Compound	Symmetry	Functional	Remark	Formation energy referenced to the P4/mmm phases of Rh3Mg2In and Rh3Mg2Ga [meV/atom]
tetragonal Rh6Mg4InGa	No. 139	MS1	doubtful: it includes the strain energy of another functional's geometry	19.52